Calculated properties

Calculations on a Ni substitutional on B (Ni_B) in cubic BN (charge 0, spin 3/2, about Td symmetry, nucleus: B with 4 N at 1.53 to 1.58 Å, 2.6 Å from the atom with the most spin, mean of 12 alike) with PBEsol on HSE06 geometries (remark: the sign means little, as η is near 1) yield an e²qQ/h for ¹¹B of 0.20 MHz.